{"formula": "Ca₄In₃ intermetallic", "sg": "#148", "case": "(112̄0) face, 14.5 Å film", "xc": "r²SCAN+D3(BJ)", "remark": "doubtful: it includes the strain energy of another functional's geometry", "specific surface energy [J m⁻²]": 0.83}
{"formula": "Ga5PAs2Sb2", "sg": "Cm", "case": "(010) surface, 8.2 Å film", "xc": "hybrid DFT (HSE06)", "specific surface energy [J m⁻²]": 0.58}
{"formula": "YbPdZn intermetallic", "sg": "#62", "case": "(001) face, 15.6 Å film", "xc": "DFT (PBEsol)", "specific surface energy [J m⁻²]": 1.29}
{"formula": "Be4B", "sg": "P4/nmm", "case": "(100) surface, 5.0 Å film", "xc": "rev-vdW-DF2", "remark": "doubtful: it includes the strain energy of another functional's geometry", "specific surface energy [J m⁻²]": 2.33}
{"formula": "orthorhombic perovskite VScO₃", "case": "(001) face, 5.0 Å film", "xc": "MACE-MPA-0 (machine-learned potential)", "specific surface energy [J m⁻²]": 1.45}
{"formula": "cerium niobium oxide CeNbO₄", "sg": "#15", "case": "(010) face, 5.6 Å film", "xc": "hybrid DFT (HSE06)", "remark": "doubtful: it includes the strain energy of another functional's geometry", "specific surface energy [J m⁻²]": 0.97}
{"formula": "cadmium zinc telluride CdZn₃Te₄", "sg": "#8", "case": "(010) face, 6.5 Å film", "xc": "DFT (r2SCAN)", "specific surface energy [J m⁻²]": 0.31}
{"formula": "Hf5N4", "sg": "R-3m", "case": "(10-11) surface, 5.5 Å film", "xc": "TM", "remark": "doubtful: it includes the strain energy of another functional's geometry", "specific surface energy [J m⁻²]": 2.61}
{"formula": "sodium cadmium arsenide NaCdAs", "sg": "#62", "case": "(001) face, 4.0 Å film", "xc": "DFT (r2SCAN)", "specific surface energy [J m⁻²]": 0.45}
{"formula": "SrCaZn2Si2", "sg": "P-3m1", "case": "(11-20) surface, 6.3 Å film", "xc": "hybrid DFT (HSE06)", "remark": "doubtful: it includes the strain energy of another functional's geometry", "specific surface energy [J m⁻²]": 1.15}
{"formula": "LaRuCo₂ intermetallic", "sg": "#160", "case": "(112̄0) face, 4.1 Å film", "xc": "r²SCAN+rVV10", "remark": "doubtful: it includes the strain energy of another functional's geometry", "specific surface energy [J m⁻²]": 1.86}
{"formula": "magnesium manganese germanide MgMnGe", "sg": "#129", "case": "(100) face, 7.7 Å film", "xc": "DFT (r2SCAN)", "remark": "doubtful: it includes the strain energy of another functional's geometry", "specific surface energy [J m⁻²]": 1.25}
{"formula": "Zr2PtSi2", "sg": "Immm", "case": "(100) surface, 3.8 Å film", "xc": "r²SCAN+SOC", "remark": "doubtful: it includes the strain energy of another functional's geometry", "specific surface energy [J m⁻²]": 2.31}
{"formula": "SrMgAg2In2", "sg": "P-3m1", "case": "(10-10) surface, 12.3 Å film", "xc": "N12", "remark": "doubtful: it includes the strain energy of another functional's geometry", "specific surface energy [J m⁻²]": 0.88}
{"formula": "Ru₃Pt₂Ag intermetallic", "sg": "#8", "case": "(010) face, 6.8 Å film", "xc": "PET-OMat-S (machine-learned potential)", "specific surface energy [J m⁻²]": 2.09}
{"formula": "Ga₃N₂P", "sg": "#156", "case": "(112̄0) face, 10.2 Å film", "xc": "DFT (r2SCAN)", "specific surface energy [J m⁻²]": 0.64}